Computed values

formula & case & theory & remark & result \\
\hline
single gas-phase pair of neutral Kr and Te atoms & b = 0 trajectory on the lowest electronic state found, as a function of relative translational energy & scalar-relativistic r2SCAN & not checked against measurements & classical turning point at 1000 eV 0.689 Å; classical turning point at 3000 eV 0.4832 Å \\
an isolated pair of neutral Sc and Os atoms & lowest electronic state found, head-on collision, by centre-of-mass energy & scalar-relativistic Hartree-Fock & not checked against measurements & classical turning point at 300 eV 0.846 Å; classical turning point at 1000 eV 0.625 Å; classical turning point at 3000 eV 0.4451 Å \\
single gas-phase pair of neutral Be and Se atoms & b = 0 trajectory on the lowest electronic state found, as a function of relative translational energy & scalar-relativistic PBE0 & not checked against measurements & classical turning point at 1000 eV 0.3188 Å; classical turning point at 3000 eV 0.1903 Å \\
single gas-phase pair of neutral Y and Ir atoms & b = 0 trajectory on the lowest electronic state found, as a function of relative translational energy & scalar-relativistic Hartree-Fock & not checked against measurements; lacks spin-orbit coupling, which matters here & classical turning point at 1 eV 1.920 Å; classical turning point at 3 eV 1.789 Å; classical turning point at 10 eV 1.609 Å; classical turning point at 30 eV 1.414 Å; classical turning point at 100 eV 1.174 Å \\
pair of neutral Ni atoms in vacuum & b = 0 trajectory on the lowest electronic state found, as a function of relative translational energy & scalar-relativistic MP2 & not checked against measurements & classical turning point at 30 eV 1.165 Å; classical turning point at 100 eV 0.944 Å; classical turning point at 300 eV 0.732 Å; classical turning point at 1000 eV 0.527 Å; classical turning point at 3000 eV 0.3771 Å \\
single gas-phase pair of neutral Kr and I atoms & b = 0 trajectory on the lowest electronic state found, as a function of relative translational energy & scalar-relativistic PBE0 & not checked against measurements & classical turning point at 1 eV 2.570 Å; classical turning point at 3 eV 2.274 Å; classical turning point at 10 eV 1.922 Å; classical turning point at 30 eV 1.587 Å; classical turning point at 100 eV 1.244 Å; classical turning point at 300 eV 0.951 Å \\
single gas-phase pair of neutral K and Cr atoms & b = 0 trajectory on the lowest electronic state found, as a function of relative translational energy & scalar-relativistic MP2 & not checked against measurements & classical turning point at 10 eV 1.534 Å; classical turning point at 30 eV 1.229 Å; classical turning point at 100 eV 0.928 Å; classical turning point at 300 eV 0.703 Å; classical turning point at 1000 eV 0.4836 Å; classical turning point at 3000 eV 0.3231 Å \\
single gas-phase pair of neutral Rh and Hf atoms & b = 0 trajectory on the lowest electronic state found, as a function of relative translational energy & scalar-relativistic Hartree-Fock & not checked against measurements & classical turning point at 300 eV 0.938 Å; classical turning point at 1000 eV 0.713 Å; classical turning point at 3000 eV 0.526 Å \\